First-principles data

- O vacancy near the interface of SiO₂ on Si₃N₄, 2.6 Å into the amorphous SiO2 from interface 2, at a site bonded to 2 Si: r2SCAN (remark: one site in one model; one charge is only metastable; the same calculation in HSE06 missed its lab check) transition level above valence band of amorphous Si3N4 (+1/0) -0.40 eV